Calculated properties

With DFT-r2SCAN, we obtain for Ba₄Ge₃O₁₀ in No. 15 a computed minimum direct band gap of 4.29 eV.
With DFT-HSE06, we obtain for CaY₂Se₄ in No. 122 a computed minimum direct band gap of 2.62 eV.